First-principles data

* Sc2MnPt9 (space group P4/mmm), neutral H interstitial, 24-atom cell: MS1 N(E) within ~0.4 eV of E_F 0.613 states/eV per atom, DOS spin polarization near E_F 16.39 %, net spin magnetization integrated over the cell 8.826 μ_B, highest spin moment of any atom 4.090 μ_B
* TiPt3Te8 (space group P-3m1), Rh-on-Pt substitution (Rh(Pt)) (site 1 of 2), 1 out of 12: MS0 N(E) within ~0.4 eV of E_F 0.471 states/eV per atom
* Ba3Sn2BiO9 (space group P-3m1): PBEsol N(E) within ~0.4 eV of E_F 0.085 states/eV per atom
* TaSn2PtSe8 (space group P3m1): rev-vdW-DF2 N(E) within ~0.4 eV of E_F 0.265 states/eV per atom
* CoAl6Si2 (space group P31m), neutral Al-on-Si antisite (Al(Si)), simulation box of 27 atoms: SCAN+rVV10 N(E) within ~0.4 eV of E_F 0.254 states/eV per atom
* Ti3CrCN3 (space group R3m), neutral N vacancy (site 2 of 3), 32-atom cell: HSE06 N(E) within ~0.4 eV of E_F 0.227 states/eV per atom, DOS spin polarization near E_F -25.24 %, net spin magnetization integrated over the cell 8.909 μ_B, highest spin moment of any atom 2.457 μ_B
* AgSnBi (space group F-43m), Hg-on-Ag substitution (Hg(Ag)), 1 out of 8: PBEsol N(E) within ~0.4 eV of E_F 0.385 states/eV per atom
* W2MoVSe8 (space group Pmm2), neutral Se vacancy (Vac(Se)) (site 4 of 4), simulation box of 24 atoms: v2-sregTM (remark: doubtful: the cells may be in different spin or electronic states, so their differences needn't come from the stated change) N(E) within ~0.4 eV of E_F 0.255 states/eV per atom